Al<sub>2</sub>MgS<sub>4</sub> in I-42m by TM => harmonic mean of the directional hole effective masses 1.152 mₑ